PBEsol predicts that the Σ11 (7 7 10)/(1 1 14)[1-10] asymmetric tilt grain boundary in bcc W (remark: the same calculation in r2SCAN missed its lab check) has a grain boundary formation energy of 2.652 J/m2.

PBEsol gives the asymmetric 35.4° grain boundary (1 -4 1)/(-11 -4 5) (Σ27) in fcc Al (remark: not checked against measurements) a GBE of 0.6 J/m2.

HSE06 predicts that the Σ25 (534)[11-2] symmetric tilt grain boundary in diamond-cubic Si (remark: not checked against measurements) has a grain boundary formation energy of 0.841 J/m2.

r2SCAN gives the Σ51 (117)[1-10] symmetric tilt grain boundary in bcc Mo (remark: this method missed its lab check) a GBE of 2.12 J/m2 and an excess volume per area, ΔV/A of 0.29 angstrom.

r2SCAN gives the Σ11(332)[1-10] symmetric tilt GB in fcc Cu (remark: this method missed its lab check) a GBE of 0.771 J/m2 and an excess volume per area, ΔV/A of 0.24 angstrom.

PBEsol predicts that the (100) twin boundary in monoclinic ZrO2 (remark: not checked against measurements) has a grain boundary formation energy of 0.059 J/m2.

RPBE gives the (113)[1-10] symmetric tilt grain boundary in MoSi2 with the C11b structure (remark: not checked against measurements) a grain boundary formation energy of 1.950 J/m2.

RPBE predicts that (22-43)[1-100] symmetric tilt grain boundary in hcp Ru (remark: the same calculation in r2SCAN missed its lab check) has a grain boundary formation energy of 1.931 J/m2.

RPBE predicts that the Σ7 (41-50) twin boundary in WC-type MoP (remark: not checked against measurements) has a grain boundary formation energy of 1.047 J/m2.

RPBE predicts that the Σ57 (871)[-111] symmetric tilt grain boundary in fcc Ir (remark: the same calculation in r2SCAN missed its lab check) has a grain boundary formation energy of 1.480 J/m2.

r2SCAN predicts that the Σ3 (22-1)/(001)[1-10] asymmetric tilt grain boundary in fcc Ag (remark: this method missed its lab check) has a GBE of 0.368 J/m2 and an excess volume per area, ΔV/A of 0.22 angstrom.

RPBE gives the asymmetric 50.1° grain boundary (2 -3 0)/(-2 8 -7) (Σ39) in CsCl-type RuAl (remark: not checked against measurements) a GBE of 1.56 J/m2.

r2SCAN predicts that the Σ55 (756)[11-2] symmetric tilt grain boundary in bcc Nb (remark: this method missed its lab check) has a GBE of 1.237 J/m2 and an excess volume per area, ΔV/A of 0.11 angstrom.

r2SCAN predicts that the Σ3 (771)/(113)[1-10] asymmetric tilt grain boundary in rock-salt TiN (remark: not checked against measurements) has a GBE of 1.62 J/m2 and an excess volume per area, ΔV/A of 0.40 angstrom.

r2SCAN predicts that the Σ75 (7-51)[11-2] symmetric tilt grain boundary in diamond-cubic C (remark: not checked against measurements) has a grain boundary formation energy of 3.074 J/m2 and a GB excess volume per unit area of 0.06 angstrom.

HSE06 predicts that the (302)[010] symmetrical tilt grain boundary in TiO2 with the rutile structure (remark: not checked against measurements; may depend on the cell's size; a lower structure may exist; the boundary is a wide layer) has a grain boundary formation energy of 1.118 J/m2.

RPBE gives the Σ41 (540)[001] symmetric tilt grain boundary in CsCl-type RhAl (remark: not checked against measurements; a lower structure may exist) a grain boundary formation energy of 1.137 J/m2.

RPBE predicts that the Σ33 [11-2](714) symmetric tilt boundary in IrAl (CsCl structure) (remark: not checked against measurements) has a grain boundary formation energy of 1.338 J/m2.

RPBE gives the Σ3 (110) twist grain boundary in L12 Al3Sc (remark: not checked against measurements) a grain boundary formation energy of 0.893 J/m2.

r2SCAN gives the asymmetric 51.7° grain boundary (6 -8 5)/(2 0 -1) (Σ25) in fcc Rh (remark: not checked against measurements) a GBE of 1.52 J/m2.

r2SCAN gives the Σ19 (331)[1-10] symmetric tilt grain boundary in fluorite CoSi2 (remark: not checked against measurements) a GBE of 0.903 J/m2 and an excess volume per area, ΔV/A of 0.10 angstrom.

r2SCAN gives the Σ3 (111)[1-10] symmetric tilt grain boundary in rock-salt TaC (remark: not checked against measurements) a GBE of 0.221 J/m2 and an excess volume per area, ΔV/A of 0.06 angstrom.

PBEsol predicts that the asymmetric 56° grain boundary (-1 1 -10)/(1 0 1) in C11b WSi2 (remark: not checked against measurements; a lower structure may exist) has a GBE of 2.42 J/m2.